First-principles data

When OsO4 in I-42m is calculated with rev-vdW-DF2 (remark: doubtful), the hole mass (harmonic mean over directions) is 4.596 m_e.
When Cu2SiP2 in I-42d is calculated with r2SCAN meta-GGA, the formation energy is -0.14 eV/atom.